NbTaO5 in No. 25 by DFT (PBE) -> lattice constant a 3.859 Å, lattice constant b 7.453 Å, lattice constant c 6.222 Å
TiZr3HfN5 in No. 160, Mo-on-Hf substitution, 1 in 4 by r2SCAN meta-GGA -> lattice constant a 3.187 Å, lattice constant c 38.89 Å, mean distance from the doped site to its 6 nearest neighbours 2.281 Å, change in volume per atom -0.637 %
CuTh2, thin film exposing the (101) face, about 9 Å thick by DFT (PBEsol) -> lattice constant a 5.823 Å, lattice constant b 5.823 Å, mean distance to the nearest neighbour 2.873 Å, height between the outermost atoms 7.109 Å
IrCuAl4 in I422 by DFT (PBEsol) -> lattice constant a 6.036 Å, lattice constant c 4.965 Å